DFT results

Q: What does GGA-PBEsol give for LiSeAsS in Cm (-0.5% biaxial strain in the (100) plane)?
A: The threshold energy for strong absorption (10 per micrometer) is 0.562 eV, the optical reflectance for 589 nm light is 50.41 %, the refractive index n (λ = 589 nm) is 2.625, the extinction coefficient at 589 nm is 2.835, the refractive index n (λ = 193 nm) is 2.055 and the extinction coefficient at 193 nm is 1.806.

Task: estimate the r2SCAN+SOC result for hexagonal LuIrAl in P-62m, hexagonal (-3.6% biaxial strain in the (0001) plane, other dimensions held).
Answer: average DOS within approximately ±0.2 eV of the Fermi level 0.612 states/eV per atom, E(ε) − E(0) 45.04 meV per atom and average in-plane stress (tensile positive) -11.93 GPa

Q: What does SG4 give for tetragonal Ba2Pb4HfO8 in I4/mmm, tetragonal?
A: The average volume per atom is 18.5 A^3/atom.

Q: What does rVV10 give for C2H10N2O5 in P21212 (at 4 GPa) (remark: doubtful: two programs disagree under rVV10)?
A: The reciprocal of the direction-averaged inverse hole effective mass is 4.163 mₑ.